{"formula": "In₅Ga₃As₅Sb₃", "sg": "Cm", "case": "neutral As_Sb center (site 1 of 3), periodic cell with 48 atoms", "xc": "LC-ωPBE", "remark": "doubtful", "computed widest gap near the Fermi level [eV]": 3.621, "computed gap between filled and empty levels [eV]": 3.621}
{"formula": "AgCrTiS4", "sg": "P2/m", "case": "Mg substituting for Ag (site 1 of 2), 1 in 4", "xc": "mBEEF", "remark": "doubtful: the moment doesn't fit the electron count, so bands are partly filled on this k-mesh", "computed widest gap near the Fermi level [eV]": 0.466, "computed gap between filled and empty levels [eV]": 0.000}
{"formula": "RbBeF3", "sg": "P212121", "case": "neutral H interstitial, 40-atom cell", "xc": "revM06", "computed widest gap near the Fermi level [eV]": 6.355, "computed gap between filled and empty levels [eV]": 6.355, "net spin moment of the cell [μB]": 1}
{"formula": "Ba6Ge2O", "sg": "P21/c", "case": "Cl substituting for O, 1 in 4", "xc": "HSE06", "remark": "doubtful", "computed widest gap near the Fermi level [eV]": 0.370, "computed gap between filled and empty levels [eV]": 0.370}